Computed values

RPBE gives Ti substituting for Cu at the (211) twin boundary in θ-CuAl2 (1.36 solute atoms per nm²) (remark: not checked against measurements; may include another fault beside the boundary; a lower, rearranged form isn't counted) a segregation energy from the same sort of site in bulk CuAl₂ (negative if bound) at the most stable site of -0.62 eV.